ordered W₀.₇₅Mo₀.₂₅N [Fdd2, no. 43] / PBEsol / DOS within ~0.4 eV of EF 0.516 states/eV per atom / total energy with respect to the Imm2-ordered phase 0.667 meV atom⁻¹
Bi1 O6 Sc3 [R3̄, no. 148] / TASK / median ħω of optical transitions 8.170 eV
Be3 Mg1 Po4 [P4̄3m, no. 215] / HSE06 / computed E_gap 2.01 eV
Cd1 S1 Se5 Zn5 [P3m1, no. 156], -2.4% uniaxial strain along [11-20], other dimensions held / r²SCAN / CBM effective mass 0.14 mₑ
Ag3 K1 Rb2 Sb2 [R3̄m, no. 166] / PBEsol (remark: without LO-TO splitting) / ω_max(Γ) 202 cm⁻¹
Cl2 Pt1 S1 [P1̄, no. 2], -1.2% biaxial strain in the (100) plane / rev-vdW-DF2 / E_strained − E_unstrained 0.767 meV atom⁻¹ / half-trace of the in-plane stress tensor (compression negative) -0.361 GPa
Ge3 S2 Se2 Te2 [P3m1, no. 156] / r2SCAN+rVV10 / DOS within ~0.2 eV of EF 0.497 states/eV per atom
Al2 Ba1 O6 Ti1 [R3̄, no. 148] / r²SCAN / cell volume per atom 13.5 Å³/atom
Cd1 Pb1 Se4 Sn2 [Cmmm, no. 65] / N12 (remark: without LO-TO splitting) / ω_max(Γ) 141 cm⁻¹
Ag1 Cu1 Ga2 O4 [P6̄m2, no. 187] / EV93 / CBM effective mass 0.44 mₑ
Sc3AuGa3Ge2 [P-62m], on the lattice of Sc3NiGa3Ge2 / WC / DOS within ~0.2 eV of EF 0.545 states/eV per atom
Ba3 Na1 O9 Ta2 [P3̄m1, no. 164] / MACE-MPA-0 (machine-learned potential) / enthalpy of formation -2.93 eV atom⁻¹